Computed values

compound; system; method; d_min(W–O_ligand) [Å]; maximum W–O distance to the ligand [Å]; d_min(W=O) [Å]; longest W–oxo distance [Å]; bond length R(W–OH) [Å]; W–OH₂ distance [Å]
aqueous [WO2(H2SiO4)(H3SiO4)(OH)(H2O)]²⁻; "distorted octahedral, singlet, ligand bound by 2 O, protonated at O ×5; ligand, in any protonation state: silicate"; B3LYP-D4/C-PCM with no outer waters; 1.943; 2.111; 1.747; 1.757; 1.968; 2.471